First-principles data

At the r²SCAN level, rhombohedral Bi1 Cu3 In1 Sn1 (space group R3, rhombohedral) (fixed Au3InSnBi cell) (remark: doubtful) shows a density of states within about 0.2 eV of the Fermi level of 0.405 states/eV per atom.
According to HSE06, rhombohedral Co1 Hf1 Si1 (space group R-3m, rhombohedral) (fixed VCoSi cell) has a density of states within about 0.2 eV of the Fermi level of 0.282 states/eV per atom.